Calculated properties

[DD-PBE0 on HSE06 geometries] diamond cubic Si (Fd-3m), S on Si's site, charge +1, spin 1/2, about Td symmetry, nucleus: Si with 4 Si at 2.35 to 2.36 Å, 3.86 Å from the atom with the most spin, mean of 12 alike: Voronoi spin population of the atom = 0.005 electrons
[PBEsol on HSE06 geometries] aluminum nitride (AlN), Hf replacing Al paired with Y replacing Al (Hf_Al–Y_Al), charge 0, spin 1/2, about C1 symmetry, nucleus: Y with 5 N at 2.16 to 2.99 Å, part of the defect, 3.1 Å from the atom with the most spin: Voronoi spin population of the atom = 0.200 electrons
[HSE06 hybrid DFT] β-silicon nitride (P6_3/m, #176), Ir interstitial defect (Ir_i), charge -2, spin 1/2, about C3h symmetry, nucleus: Si with 4 N at 1.78 to 1.86 Å and 1 Ir at 2.45 Å, 2.45 Å from the atom with the most spin, mean of 3 alike (remark: this charge is never the stable one): Voronoi spin population of the atom = 0.042 electrons, s contribution to the site's PAW-sphere spin magnetisation = 0.001 electrons, spin-up minus spin-down p occupation in the atom's PAW sphere = 0.010 electrons, d-projected spin magnetization within the atom's PAW sphere = 0.008 electrons
[HSE06 hybrid DFT] rutile tin dioxide, Al replacing Sn paired with Ga replacing Sn (Al_Sn–Ga_Sn), charge -1, spin 1/2, about Cs symmetry, nucleus: Sn with 6 O at 2.06 to 2.10 Å, 3.69 Å from the atom with the most spin: Voronoi spin population of the atom = 0.000 electrons
[r2SCAN on HSE06 geometries] zircon-type hafnium silicate, Ti replacing Hf paired with a vacant Si site (Ti_Hf–Va_Si), charge -1, spin 1/2, about C2v symmetry, nucleus: Si with 4 O at 1.62 to 1.64 Å, 3.36 Å from the atom with the most spin, mean of 2 alike: Voronoi spin population of the atom = 0.000 electrons
[r2SCAN on HSE06 geometries] ZrSiO4 (I41/amd), La on Zr's site next to N on O's site, charge +1, spin 1/2, about C1 symmetry, nucleus: Si with 3 O at 1.59 to 1.60 Å and 1 N at 1.81 Å, 1.81 Å from the atom with the most spin (remark: a lower, rearranged state exists): Voronoi spin population of the atom = 0.003 electrons
[PBEsol on HSE06 geometries] ordered Hf0.5Zr0.5O2 (Pc, #7), Y replacing Hf paired with Y replacing Zr (Y_Hf–Y_Zr), polar orthorhombic phase, Hf and Zr in alternate (001) planes, charge -1, spin 1/2, about C1 symmetry, nucleus: Y with 7 O at 2.20 to 2.34 Å, part of the defect, 3.9 Å from the atom with the most spin (remark: this charge is never the stable one): Voronoi spin population of the atom = 0.000 electrons
[HSE06 hybrid DFT] 4H-SiC (P63mc), Ga on Si's site next to interstitial H, 4H polytype, charge -1, spin 1/2, on the quasi-cubic site of Si, about Cs symmetry, nucleus: Si with 4 C at 1.87 to 1.91 Å and 1 H at 1.95 Å, 1.95 Å from the atom with the most spin, mean of 2 alike (remark: this charge is never the stable one): Voronoi spin population of the atom = 0.014 electrons, s contribution to the site's PAW-sphere spin magnetisation = 0.004 electrons, spin-up minus spin-down p occupation in the atom's PAW sphere = -0.005 electrons, d-projected spin magnetization within the atom's PAW sphere = 0.013 electrons
[HSE06 hybrid DFT] monoclinic zirconia, Cl replacing O paired with a F interstitial defect (Cl_O–F_i), charge -1, spin 1/2, on the O site with 3 Zr at a mean 2.09 Å, about C1 symmetry, nucleus: Zr with 7 O at 2.05 to 2.28 Å, 5.63 Å from the atom with the most spin: Voronoi spin population of the atom = 0.003 electrons, s contribution to the site's PAW-sphere spin magnetisation = 0.001 electrons, d-projected spin magnetization within the atom's PAW sphere = 0.002 electrons
[r2SCAN on HSE06 geometries] monoclinic hafnium oxide, Sc replacing Hf paired with a vacant O site (Sc_Hf–Va_O), charge +2, spin 1/2, on the O site with 3 Hf at a mean 2.08 Å, about C1 symmetry, nucleus: Hf with 7 O at 2.04 to 2.26 Å, 4.61 Å from the atom with the most spin: Voronoi spin population of the atom = 0.002 electrons
[HSE06 hybrid DFT] gallium arsenide (GaAs), antisite Ga on the As sublattice paired with antisite Ga on the As sublattice (Ga_As–Ga_As), charge -1, spin 1/2, about C1 symmetry, nucleus: As with 4 Ga at 2.45 to 2.49 Å, 4.14 Å from the atom with the most spin (remark: sensitive to the k-mesh): Voronoi spin population of the atom = 0.043 electrons, s contribution to the site's PAW-sphere spin magnetisation = 0.002 electrons, spin-up minus spin-down p occupation in the atom's PAW sphere = 0.024 electrons
[DD-PBE0 on HSE06 geometries] indium phosphide (InP), Si replacing P (Si_P), charge 0, spin 1/2, about Cs symmetry, nucleus: In with 4 P at 2.56 to 2.57 Å, 6.47 Å from the atom with the most spin, mean of 2 alike (remark: sensitive to the k-mesh): Voronoi spin population of the atom = 0.008 electrons
[r2SCAN on HSE06 geometries] alpha-quartz silica (P3_221, #154), Ga replacing Si paired with Ge replacing Si (Ga_Si–Ge_Si), charge +1, spin 1, about C1 symmetry, nucleus: Si with 4 O at 1.58 to 1.70 Å, 3.57 Å from the atom with the most spin: Voronoi spin population of the atom = -0.017 electrons
[PBEsol on HSE06 geometries] alpha-alumina, Y replacing Al paired with a H interstitial defect (Y_Al–H_i), charge 0, spin 1/2, about C1 symmetry, nucleus: Al with 6 O at 1.87 to 1.97 Å and 1 H at 1.91 Å, 1.91 Å from the atom with the most spin (remark: this charge is never the stable one): Voronoi spin population of the atom = 0.007 electrons
[DD-PBE0 on HSE06 geometries] zinc-blende Si0.5Ge0.5 (F-43m, #216), Se replacing Si (Se_Si), an ordered alloy, charge +1, spin 1/2, about Td symmetry, nucleus: Ge with 4 Si at 2.40 Å, 3.93 Å from the atom with the most spin, mean of 12 alike: Voronoi spin population of the atom = 0.003 electrons
[PBEsol on HSE06 geometries] hexagonal lanthanum oxide, F replacing O paired with a vacant O site (F_O–Va_O), charge -1, spin 1, on the O site with 6 La at a mean 2.73 Å and the O site with 4 La at a mean 2.39 Å, about Cs symmetry, nucleus: La with 7 O at 2.32 to 2.75 Å, 6.62 Å from the atom with the most spin, mean of 2 alike: Voronoi spin population of the atom = 0.007 electrons
[HSE06 hybrid DFT] tetragonal SrTiO3 (I4/mcm), Ag on Ti's site, charge 0, spin 1/2, about C1 symmetry, nucleus: Ti with 6 O at 1.87 to 2.05 Å, 3.96 Å from the atom with the most spin, mean of 2 alike (remark: this charge is never the stable one; some of the distortion may be the host's own): Voronoi spin population of the atom = 0.020 electrons, s contribution to the site's PAW-sphere spin magnetisation = 0.003 electrons, spin-up minus spin-down p occupation in the atom's PAW sphere = 0.009 electrons, d-projected spin magnetization within the atom's PAW sphere = 0.018 electrons
[r2SCAN on HSE06 geometries] gallium phosphide (GaP), Cu replacing Ga (Cu_Ga), charge -1, spin 1/2, about C1 symmetry, nucleus: P with 4 Ga at 2.36 to 2.39 Å, 5.93 Å from the atom with the most spin: Voronoi spin population of the atom = 0.033 electrons
[DD-PBE0 on HSE06 geometries] magnesium oxide (MgO), Au replacing Mg (Au_Mg), charge 0, spin 1/2, about D4h symmetry, nucleus: Au with 6 O at 2.19 to 2.37 Å, part of the defect and with the most spin: Voronoi spin population of the atom = 0.564 electrons
[HSE06 hybrid DFT] cubic yttrium oxide, Hf replacing Y paired with a vacant Y site (Hf_Y–Va_Y), charge -1, spin 1/2, on the Y site with 6 O at a mean 2.28 Å and the Y site with 6 O at a mean 2.28 Å, about C1 symmetry, nucleus: Y with 6 O at 2.21 to 2.37 Å, 2.28 Å from the atom with the most spin (remark: this charge is never the stable one): Voronoi spin population of the atom = -0.009 electrons, s contribution to the site's PAW-sphere spin magnetisation = -0.002 electrons, spin-up minus spin-down p occupation in the atom's PAW sphere = -0.005 electrons, d-projected spin magnetization within the atom's PAW sphere = -0.011 electrons, Nf↑ − Nf↓ in the atom's PAW sphere = 0.001 electrons
[DD-PBE0 on HSE06 geometries] diamond-cubic Ge (Fd-3m), In on Ge's site next to a vacancy of Ge, at the measured lattice, charge 0, spin 1/2, about C2h symmetry, nucleus: Ge with 4 Ge at 2.44 to 2.45 Å, 4.13 Å from the atom with the most spin, mean of 4 alike (remark: probably depends on the cell's size; sensitive to the k-mesh): Voronoi spin population of the atom = 0.014 electrons